the reaction ZrHCl3* + H* → ZrCl3* + H2* on Al-terminated D023-ZrAl3(110) by harmonic transition-state theory on rev-vdW-DF2 (remark: this method missed its lab check on barriers; a stray imaginary mode, so a lower structure may lie near; no saddle was found on the path) → log10 of the forward rate constant in s⁻¹ at 200 °C, per site at unit coverages 5.7, log10 of the forward rate constant in s⁻¹ at 300 °C, per site at unit coverages 7.9, log10 of the forward rate constant in s⁻¹ at 400 °C, per site at unit coverages 9.4
H2O2* → OOH* + H* on Pt(111) by harmonic transition-state theory on RPBE//rev-vdW-DF2 → log10 of the forward rate coefficient in s⁻¹ at 200 °C 5.2, log10 of the forward rate coefficient in s⁻¹ at 300 °C 6.4, log10 of the forward rate coefficient in s⁻¹ at 400 °C 7.2, log10 of the reverse reaction rate per site in s⁻¹ at unit coverages and 300 °C 9.7, log10 of the reactive sticking coefficient at 300 °C -9.8